First-principles data

When interstitial H in amorphous In-Ga oxide (In:Ga = 2:1) (180-atom sample no. 4, Fermi level at the conduction band minimum, against ½H2) is calculated with HSE06 (relaxed in HSE06) (remark: a learned potential made the glass; not checked against measurements), the formation energy at the most stable site (charge +1) is -1.11 eV and the formation energy at the most stable site (charge -1, counting only the hydride at -1) is 0.55 eV.
We ran DFT (r2SCAN) on H interstitial defect in a low-density amorphous InGaZnO4 network (5.53 g cm⁻³) (168-atom sample no. 2, Fermi level at the conduction band minimum, against ½H2) (remark: a learned potential made the glass; not checked against measurements) and found that its formation energy at the most stable site (charge +1) is -1.22 eV and its formation energy at the most stable site (charge -1, counting only the hydride at -1) is 0.84 eV.
We ran DFT (r2SCAN) on hydrogen interstitial defect in a-Ga-Zn-O, Ga/Zn = 5/1 (174-atom sample no. 2, Fermi level at the conduction band minimum, against ½H2) (remark: a learned potential made the glass; not checked against measurements; includes a lasting rearrangement of the glass) and found that its formation energy at the most stable site (charge -1, as a hydroxyl beside two trapped electrons) is 0.13 eV.
When amorphous indium gallium zinc oxide (In:Ga:Zn = 5:1:6 in atomic ratio) with interstitial hydrogen (162-atom sample no. 6, Fermi level at the conduction band minimum, against ½H2) is calculated with hybrid DFT (HSE06) (remark: a learned potential made the glass; not checked against measurements), the formation energy at the most stable site (charge +1) is -0.93 eV and the formation energy at the most stable site (charge -1, counting only the hydride at -1) is 0.85 eV.
When amorphous indium gallium zinc oxide (In:Ga:Zn = 1:3:6 in atomic ratio) with interstitial hydrogen (154-atom sample no. 3, Fermi level at the conduction band minimum, against ½H2) is calculated with DFT (r2SCAN) (remark: a learned potential made the glass; not checked against measurements), the formation energy at the most stable site (charge +1) is -0.92 eV, the formation energy at the most stable site (charge -1, counting only the hydride at -1) is 0.61 eV and the formation energy at the most stable site (charge -1, as a hydroxyl beside two trapped electrons) is 0.70 eV.
When amorphous indium gallium zinc oxide (In:Ga:Zn = 2:1:3 in atomic ratio) with interstitial hydrogen (162-atom sample no. 2, Fermi level at the conduction band minimum, against ½H2) is calculated with hybrid DFT (HSE06) (remark: a learned potential made the glass; not checked against measurements; includes a lasting rearrangement of the glass), the formation energy at the most stable site (charge -1, as a hydroxyl beside two trapped electrons) is 0.06 eV.